formula, space group, case, method, remark, result
Rh, #225, "freestanding (111) thin film (t = 0.66 nm), 3 atomic layers, 300 K, current along [1-21]", r2SCAN, not checked against measurements, G_ball/W (ΔEF = -0.2 eV) 18.1 G₀/nm; G_ball/W (ΔEF = -0.1 eV) 18.0 G₀/nm; G_ball/W (ΔEF = +0.1 eV) 16.5 G₀/nm; G_ball/W (ΔEF = +0.2 eV) 16.6 G₀/nm
Ir, Fm-3m, "free-standing 0.77 nm thick (100) film, 4 atomic layers, with 6.7 Cl atoms/nm² adsorbed in an ordered layer on the top face, 300 K, current along [011]", RPBE on rescaled r2SCAN geometries, not checked against measurements, G_ball/W (ΔEF = -0.2 eV) 15.2 G₀/nm; G_ball/W (ΔEF = -0.1 eV) 14.1 G₀/nm; G_ball/W (ΔEF = +0.1 eV) 12.6 G₀/nm; G_ball/W (ΔEF = +0.2 eV) 10.5 G₀/nm
Mo, #229, "freestanding (110) thin film (t = 2.9 nm), 13 atomic layers, with 7.1 N atoms/nm² adsorbed in an ordered layer on the top face, 300 K, current along [001]", r2SCAN, not checked against measurements, G_ball/W (ΔEF = -0.2 eV) 35.2 G₀/nm; G_ball/W (ΔEF = -0.1 eV) 35.4 G₀/nm; G_ball/W (ΔEF = +0.1 eV) 33.1 G₀/nm; G_ball/W (ΔEF = +0.2 eV) 36.3 G₀/nm
MoP, #187, "freestanding (0001) thin film (t = 3.98 nm), 25 atomic layers, both faces Mo-terminated, 300 K, current along [1-100]", PBEsol + non-self-consistent spin-orbit coupling on rescaled r2SCAN geometries, not checked against measurements, G_ball/W (ΔEF = -0.2 eV) 30.6 G₀/nm; G_ball/W (ΔEF = -0.1 eV) 31.4 G₀/nm; G_ball/W (ΔEF = +0.1 eV) 29.4 G₀/nm; G_ball/W (ΔEF = +0.2 eV) 28.7 G₀/nm
CoSi, #198, "freestanding (100) thin film (t = 0.44 nm), 8 atomic layers, both faces Co/Si-terminated and cut 0.87 Å above the next Co/Si layer, 300 K, current along the more conductive in-plane <100> axis", r2SCAN, "not checked against measurements; the relaxation wasn't fully converged; magnetic here, unlike the bulk, perhaps spuriously; functionals differ widely on its moments", G_ball/W (ΔEF = -0.2 eV) 3.94 G₀/nm; G_ball/W (ΔEF = -0.1 eV) 3.87 G₀/nm; G_ball/W (ΔEF = +0.1 eV) 3.43 G₀/nm; G_ball/W (ΔEF = +0.2 eV) 3.32 G₀/nm
Al, #225, "freestanding (111) thin film (t = 1.15 nm), 5 atomic layers, with 7.3 Cl atoms/nm² adsorbed in an ordered layer on the top face, 300 K, current along [10-1]", RPBE on rescaled r2SCAN geometries, not checked against measurements; the adsorbed atoms are so close that they probably repel and overlap, "G_ball/W 14.2 G₀/nm; ballistic conductance per unit cross-sectional area 0.938 ×10¹⁵ S/m²; area-normalized ballistic conductance relative to bulk 0.651; bulk-normalized conductivity (CRTA, same τ as bulk) 0.407; ballistic conductance ratio G/G_clean (same crystallographic direction) 0.701"
PtAl, #198, "freestanding (100) thin film (t = 0.24 nm), 2 atomic layers, both faces Al/Pt-terminated and cut 0.92 Å above the next Al/Pt layer, 300 K, current along the less conductive in-plane <100> axis", RPBE on rescaled r2SCAN geometries, not checked against measurements, G_ball/W (ΔEF = -0.2 eV) 3.84 G₀/nm; G_ball/W (ΔEF = -0.1 eV) 3.93 G₀/nm; G_ball/W (ΔEF = +0.1 eV) 4.06 G₀/nm; G_ball/W (ΔEF = +0.2 eV) 4.11 G₀/nm
W, Im-3m, "free-standing 0.46 nm thick (111) film, 5 atomic layers, 300 K, current along [10-1]", RPBE on rescaled r2SCAN geometries, not checked against measurements; very sensitive to the Fermi level, "G_ball/W 1.93 G₀/nm; ballistic conductance per unit cross-sectional area 0.323 ×10¹⁵ S/m²; area-normalized ballistic conductance relative to bulk 0.395; bulk-normalized conductivity (CRTA, same τ as bulk) 0.132"
NiAl, #221, "freestanding (100) thin film (t = 1.29 nm), 9 atomic layers, both faces Al-terminated, with 6.1 Cl atoms/nm² adsorbed in an ordered layer on the top face, 300 K, current along [010]", r2SCAN, not checked against measurements, G_ball/W (ΔEF = -0.2 eV) 14.7 G₀/nm; G_ball/W (ΔEF = -0.1 eV) 13.8 G₀/nm; G_ball/W (ΔEF = +0.1 eV) 15.0 G₀/nm; G_ball/W (ΔEF = +0.2 eV) 14.3 G₀/nm
CoSi2, Fm-3m, "free-standing 3.01 nm thick (110) film, 16 atomic layers, 300 K, current along [001]", RPBE on rescaled r2SCAN geometries, not checked against measurements, "G_ball/W 21.7 G₀/nm; ballistic conductance per unit cross-sectional area 0.553 ×10¹⁵ S/m²; area-normalized ballistic conductance relative to bulk 0.703; bulk-normalized conductivity (CRTA, same τ as bulk) 0.477"
TaAs, #109, "freestanding (001) thin film (t = 1.17 nm), 8 atomic layers, unlike faces with the top one Ta-terminated, 300 K, current along the less conductive in-plane <100> axis", PBEsol on rescaled r2SCAN geometries, not checked against measurements; a lower magnetic state may have been missed, "G_ball/W 5.66 G₀/nm; ballistic conductance per unit cross-sectional area 0.377 ×10¹⁵ S/m²; area-normalized ballistic conductance relative to bulk 9.29; bulk-normalized conductivity (CRTA, same τ as bulk) 5.66; ratio of majority-spin to total ballistic conductance 57 %"
Al3Sc, Pm-3m, "free-standing 0.71 nm thick (111) film, 3 atomic layers, 300 K, current along [1-21]", RPBE on rescaled r2SCAN geometries, not checked against measurements, "G_ball/W 3.24 G₀/nm; ballistic conductance per unit cross-sectional area 0.351 ×10¹⁵ S/m²; area-normalized ballistic conductance relative to bulk 0.631; bulk-normalized conductivity (CRTA, same τ as bulk) 0.293"